First-principles data

According to GGA-PBEsol, Mn₇Ni (Pmmm) (under biaxial strain of +1.5% in the (001) plane) (remark: doubtful) has a longest Ni bond length in the first coordination shell of 2.509 Å and a strain perpendicular to the (001) plane of -1.350 %.
According to r²SCAN, MoPt2-type VNi₂ (under biaxial strain of +1.2% in the (001) plane) has a longest Ni bond length in the first coordination shell of 2.533 Å and a strain perpendicular to the (001) plane of -0.828 %.
According to GGA-PBEsol, MnNi₂ (P2₁/m) (uniaxial strain ε = -1.5% along [100]) has a longest Ni bond length in the first coordination shell of 2.503 Å and an avg. transverse strain εT of 0.385 %.
At the GGA-PBEsol level, Fe₃Ni (P2/m) (uniaxial strain ε = +1% along [100]) shows a longest Ni bond length in the first coordination shell of 2.447 Å and an avg. transverse strain εT of -0.182 %.
According to HSE06, BaYb2NiO5 (Immm) (+1.5% uniaxial strain along [001]) has a longest Ni bond length in the first coordination shell of 1.854 Å and an avg. transverse strain εT of -0.394 %.
At the GGA-PBEsol level, Ni₅Cu₂Au₂ (Immm) (under biaxial strain of -1% in the (001) plane) shows a longest Ni bond length in the first coordination shell of 2.715 Å and a strain perpendicular to the (001) plane of 1.022 %.
At the r²SCAN level, Zr₂IrNiGe₄ (Pm) (uniaxial strain ε = +3% along [001]) shows a longest Ni bond length in the first coordination shell of 2.460 Å and an avg. transverse strain εT of -1.187 %.
According to GGA-PBEsol, Co7Ni5 (Pmm2) (+3% uniaxial strain along [001]) has a longest Ni bond length in the first coordination shell of 2.496 Å and an avg. transverse strain εT of -1.065 %.
At the r²SCAN level, Ni₆Cu₅Al (Immm) (uniaxial strain ε = -1% along [010]) shows a longest Ni bond length in the first coordination shell of 2.546 Å and an avg. transverse strain εT of 0.451 %.
At the r²SCAN level, CoNiSi₂ (P2₁) (under biaxial strain of +2.4% in the (010) plane) shows a longest Ni bond length in the first coordination shell of 2.804 Å and a strain perpendicular to the (010) plane of -1.941 %.
According to GGA-PBEsol, CoNi₇B₄ (Amm2) (uniaxial strain ε = +1% along [001]) has a longest Ni bond length in the first coordination shell of 2.688 Å and an avg. transverse strain εT of -0.298 %.
At the r²SCAN level, Ti2Ni3 (Cmcm) shows a longest Ni bond length in the first coordination shell of 2.816 Å.
At the r²SCAN level, ordered Ta₀.₂₅Nb₀.₇₅Ni₂Cu (Fmm2) (pressure: 5 GPa) shows a longest Ni bond length in the first coordination shell of 2.625 Å and a relative change in volume ΔV/V0 of -2.186 %.
At the GGA-PBEsol level, PtCo₂PdNi₄ (Pmmm) shows a longest Ni bond length in the first coordination shell of 2.546 Å.
According to r²SCAN, CoPd2NiSi4 (Pm) (-2% biaxial strain in the (001) plane) has a longest Ni bond length in the first coordination shell of 2.781 Å and a strain perpendicular to the (001) plane of 1.526 %.
According to r²SCAN, OsRhPtNi (Pmmm) (under biaxial strain of +1.2% in the (010) plane) has a longest Ni bond length in the first coordination shell of 2.703 Å and a strain perpendicular to the (010) plane of -1.145 %.
At the r²SCAN level, Ru2CoNiSi4 (Cmmm) shows a longest Ni bond length in the first coordination shell of 2.477 Å.
At the r²SCAN level, Ni₃B₂ (Immm) shows a longest Ni bond length in the first coordination shell of 2.765 Å.
According to r2SCAN+rVV10, ordered Ni₅Sn₀.₅Si₀.₅Se₂ (Cmmm) (uniaxial strain ε = -0.8% along [001]) has a longest Ni bond length in the first coordination shell of 2.659 Å and an avg. transverse strain εT of 0.252 %.
According to GGA-PBEsol, CrNi₃ (Pmmm) has a longest Ni bond length in the first coordination shell of 2.468 Å.
According to GGA-PBEsol, Co₂Ni₃Al₃ (Amm2) (pressure: 7.5 GPa) has a longest Ni bond length in the first coordination shell of 2.909 Å and a relative change in volume ΔV/V0 of -3.571 %.
At the r²SCAN level, D0a MoNi₃ (under biaxial strain of -2.4% in the (010) plane) shows a longest Ni bond length in the first coordination shell of 2.564 Å and a strain perpendicular to the (010) plane of 2.215 %.
At the GGA-PBEsol level, Mn₃Ni₅ (Cmmm) (uniaxial strain ε = +1% along [010]) shows a longest Ni bond length in the first coordination shell of 2.620 Å and an avg. transverse strain εT of -0.363 %.
According to r²SCAN, Nb₂Ni₂Zn₃ (C2/m) (uniaxial strain ε = -2% along [010]) has a longest Ni bond length in the first coordination shell of 2.880 Å and an avg. transverse strain εT of 0.855 %.
At the r²SCAN level, Sc₂HfNiCu₂Al₃ (Amm2) (under biaxial strain of +2.4% in the (001) plane) shows a longest Ni bond length in the first coordination shell of 2.821 Å and a strain perpendicular to the (001) plane of -2.007 %.
According to r²SCAN, NiCuAl (Imma) (pressure: 1.5 GPa) has a longest Ni bond length in the first coordination shell of 2.407 Å and a relative change in volume ΔV/V0 of -0.882 %.
At the r2SCAN+rVV10 level, MnNiSeS (Pmm2) (uniaxial strain ε = +1% along [010]) shows a longest Ni bond length in the first coordination shell of 2.561 Å and an avg. transverse strain εT of -0.345 %.
According to r²SCAN, CoPt₃Ni₂Si₃ (Imm2) (uniaxial strain ε = +0.5% along [001]) has a longest Ni bond length in the first coordination shell of 2.861 Å and an avg. transverse strain εT of -0.236 %.
According to r²SCAN, MoIrNi (P2₁/m) (under biaxial strain of -1.5% in the (001) plane) has a longest Ni bond length in the first coordination shell of 2.828 Å and a strain perpendicular to the (001) plane of 1.581 %.
At the r²SCAN level, Hf₂ZrNi₄Si₄ (Immm) shows a longest Ni bond length in the first coordination shell of 2.780 Å.
According to r²SCAN, Ni3AgSn2Sb (Cm) (at 12 GPa) has a longest Ni bond length in the first coordination shell of 2.733 Å and a relative change in volume ΔV/V0 of -8.479 %.